Simulation summary

## clean (110) surface of tungsten, reaction [C4H9O3P]H* + MoO2Cl2 → [C4H9O3P]MoOCl2(OH)* at a full inhibitor layer of butylphosphonic acid (bound by BuPO3H2 → PC4H10O3* + ½ H2; 5.4 per nm²), less one molecule per cell,, supercell area 1.48 nm², p_gas = 10 Pa
transition-state theory on optB88-vdW//r2SCAN+rVV10 results
remark: not checked against measurements; from a constrained structure, not a true saddle; its electronic state is in doubt; other bonds change too; the reference layer relaxed to a lower form; the top may be a constrained point on the way into the layer; with estimated vibrations
log10 of the reverse rate constant in s⁻¹ (400 °C): 2.1

## amorphous Al2O3 surface bearing 7.2 OH groups per nm², reaction O-H* + AlMe3 → O-AlMe2* + CH4 (AlMe3 = trimethylaluminium), supercell area 1.11 nm², p_gas = 10 Pa
transition-state theory on rev-vdW-DF2//r2SCAN+rVV10 results
remark: this method missed its lab check on sticking probabilities; a lower path may exist; one patch of a glass that a learned potential made; the slab has a lower form
log10 of the reverse rate constant in s⁻¹ (250 °C): -6.5
log10 of the reaction probability per collision (250 °C): 0.0

## bare Ru(0001), reaction MoCl5 → MoCl4* + Cl* at a full inhibitor layer of acetic acid (bound by AcOH → C2H3O2* + ½ H2; 7.6 per nm²), 1.57 nm² cell, gas at 10 Pa
transition-state theory on rev-vdW-DF2//r2SCAN+rVV10 results
remark: not checked against measurements; a product has no bond to the surface, and might desorb; each molecule is taken to wait as the bound ion; the inhibitors move aside, over an unknown barrier; with estimated vibrations
log10 of the reverse rate constant in s⁻¹ (400 °C): 5.1

## bare TiN(100) surface, reaction iPrOH → C3H7O* + H* (by C-H scission, on the surface's metal atoms; iPrOH = isopropanol), supercell area 1.16 nm², p_gas = 10 Pa
transition-state theory on r2SCAN+rVV10 results
remark: this method missed its lab check on sticking probabilities; with estimated vibrations
log10 of the reverse rate constant in s⁻¹ (250 °C): 1.3
log10 of the reaction probability per collision (250 °C): -11.8

## amorphous HfO2 with a surface F density of 6.7 nm⁻², reaction F* + BuSH → SBu* + HF (BuSH = butanethiol), supercell area 1.19 nm², p_gas = 10 Pa
transition-state theory on HSE06-D3(BJ)//r2SCAN+rVV10 results
remark: r2SCAN+rVV10 missed its lab check on sticking probabilities; one patch of a glass that a learned potential made; other bonds change too; the slab has a lower form
log10 of the reverse rate constant in s⁻¹ (250 °C): 6.9

## clean (110) surface of molybdenum, reaction C6H17N2Si* + H2O → SiMe2(NMe2)2 + OH* at a full inhibitor layer of bis(dimethylamino)dimethylsilane (bound by SiMe2(NMe2)2 → SiC6H17N2* + ½ H2; 2.0 per nm²), supercell area 1.54 nm², p_gas = 10 Pa
transition-state theory on r2SCAN+rVV10 results
remark: this method missed its lab check on layers' densities and losses; other bonds change too
log10 of the reverse rate constant in s⁻¹ (250 °C): 2.2
Arrhenius activation energy of desorption of the gaseous product (250 °C): 0.91 eV
log10 of the prefactor of desorption of the gaseous product in s⁻¹ (250 °C): 21.1
log10 of the rate constant of desorption of the gaseous product in s⁻¹ (250 °C): 12.3